Compound & Case & Functional & Remark & ¹¹⁵In C_Q [MHz] \\
\hline
amorphous In-Zn oxide (In:Zn = 1:2) & In atom (bonded to 4 O; 3.66 Å from the defect) at an O vacancy with one H 2.5 Å away (charge -1; as H on metal; the missing O was bonded to 1 In and 3 Zn; the metals nearest to the vacant site are In at 1.6 Å, Zn at 1.8 Å, Zn at 1.8 Å, Zn at 2.1 Å and In at 3.4 Å) & HSE06 on r2SCAN geometries & such values missed their lab check, which had only other elements; a learned potential made the glass; it may ionize in a larger cell; metals trap two of the electrons, and in HSE06 such forms are almost never as stable as charge +1 & -278 \\
amorphous In2O3 & In atom (bonded to 6 O at 2.10 to 2.35 Å), defect-free, quenched sample 6 & LAK on r2SCAN geometries & such values missed their lab check, which had only other elements; a learned potential made the glass & 172 \\
amorphous oxide with a metal composition of In:Ga:Zn = 1:2:1 & In atom (bonded to 6 O; 3.55 Å from the defect) at an O vacancy with one H 3.9 Å away (charge -1; as H on metal; the missing O was bonded to 1 In and 2 Ga; the metals nearest to the vacant site are In at 1.4 Å, Ga at 1.7 Å, Zn at 2.2 Å, Ga at 2.8 Å and Zn at 3.6 Å) & LAK on r2SCAN geometries & such values missed their lab check, which had only other elements; a learned potential made the glass; metals trap two of the electrons, and in HSE06 such forms are almost never as stable as charge +1 & 238 \\
amorphous In-Ga oxide (In:Ga = 1:2) & In atom (bonded to 5 O; 3.82 Å from the defect) at an O vacancy holding one H (charge +1; as H on metal; the missing O was bonded to 3 In and 1 Ga; nearest metals Ga at 1.9 Å, In at 2.1 Å, In at 2.3 Å, In at 2.7 Å and In at 3.6 Å) & HSE06 on r2SCAN geometries & such values missed their lab check, which had only other elements; a learned potential made the glass & -67 \\
amorphous oxide with a metal composition of In:Ga:Zn = 4:1:1 & In atom (bonded to 5 O; 3.17 Å from the defect) at an O vacancy holding two H (charge 0; as two H on metals; the missing O was bonded to 4 In; nearest metals In at 2.1 Å, In at 2.2 Å, In at 2.3 Å, In at 2.4 Å and Ga at 3.2 Å) & LAK on r2SCAN geometries & such values missed their lab check, which had only other elements; a learned potential made the glass & 210 \\
amorphous indium-zinc oxide (1:3 In:Zn) & In atom (bonded to 6 O at 2.16 to 2.31 Å), melt-quench model no. 6, without defects & LAK on r2SCAN geometries & such values missed their lab check, which had only other elements; a learned potential made the glass & 77 \\
amorphous indium-gallium oxide (3:1 In:Ga) & In atom (bonded to 5 O; 2.85 Å from the defect) at interstitial H (charge -1; as a hydroxyl; nearest metals In at 2.5 Å, Ga at 2.7 Å, In at 2.8 Å, In at 2.8 Å and In at 3.1 Å) & HSE06 on r2SCAN geometries & such values missed their lab check, which had only other elements; a learned potential made the glass; metals trap two of the electrons, and in HSE06 such forms are almost never as stable as charge +1 & -268 \\
amorphous indium-zinc oxide (1:1 In:Zn) & In atom (bonded to 5 O at 2.09 to 2.24 Å), melt-quench model no. 7, without defects & r2SCAN with semicore states & such values missed their lab check, which had only other elements; a learned potential made the glass & 253 \\
amorphous oxide with a metal composition of In:Ga:Zn = 3:1:1 & In atom (bonded to 5 O at 2.04 to 2.20 Å), melt-quench model no. 6, without defects & r2SCAN with semicore states & such values missed their lab check, which had only other elements; a learned potential made the glass & 358 \\
amorphous In-Zn oxide (In:Zn = 2:1) & In atom (bonded to 5 O; 2.66 Å from the defect) at interstitial H (charge +1; as a hydroxyl; nearest metals Zn at 2.3 Å, In at 2.6 Å, In at 2.7 Å, In at 2.8 Å and In at 3.0 Å) & LAK on r2SCAN geometries & such values missed their lab check, which had only other elements; a learned potential made the glass; the sign means little, as η is near 1 & -208 \\
amorphous indium-zinc oxide (5:1 In:Zn) & In atom (bonded to 5 O; to 6 O without the defect; 2.06 Å from the defect) at an O vacancy (charge +2; the missing O was bonded to 3 In; nearest metals In at 2.1 Å, In at 2.1 Å, In at 2.7 Å, Zn at 3.0 Å and In at 3.8 Å) & LAK on r2SCAN geometries & such values missed their lab check, which had only other elements; a learned potential made the glass & 234 \\
amorphous oxide with a metal composition of In:Ga:Zn = 2:1:3 & In atom (bonded to 5 O at 2.10 to 2.54 Å), melt-quench model no. 4, without defects & LAK on r2SCAN geometries & such values missed their lab check, which had only other elements; a learned potential made the glass & -85 \\